Simulation summary

| crystal | space group | experiment | theory | result |
|---|---|---|---|---|
| perovskite YFeO3 | - | band gap = 2.6 eV | HSE06 hybrid DFT | calculated least direct gap 3.63 eV |
| TaNb2N5 | Cmcm | - | r2SCANh | calculated least direct gap 2.04 eV; calculated band gap with spin-orbit coupling 1.77 eV; density 7.11 g/cm³; energy above competing phases -3 meV/atom |
| BiFeInTe4 | P3m1 | - | r2SCAN+rVV10 | calculated least direct gap 0.86 eV |
| SnNbO3F | Pna21 | - | HSE06 hybrid DFT | calculated least direct gap 2.07 eV; density 5.17 g/cm³; energy above competing phases 51 meV/atom |
| NiCO3·5H2O | P-1 | - | HSE06 hybrid DFT | calculated least direct gap 5.53 eV |
| La2Mg3N4 | P3m1 | - | r2SCAN meta-GGA | calculated least direct gap 1.30 eV |
| MoO2(SeO3) | P-1 | - | r2SCAN+rVV10 | calculated least direct gap 2.08 eV |
| SrRuO5 | P-1 | - | r2SCAN meta-GGA | calculated least direct gap 0.17 eV |
| Co2VO4 | Cm | - | r2SCAN+U | calculated least direct gap 0.21 eV |
| B2O2S | P21/m | - | r2SCAN+rVV10 | calculated least direct gap 4.06 eV |
| PbV4O9 | P4/n | - | r2SCAN+U | calculated least direct gap 2.31 eV |
| Mg2AsBr | I-42d | - | HSE06 hybrid DFT | calculated least direct gap 2.45 eV |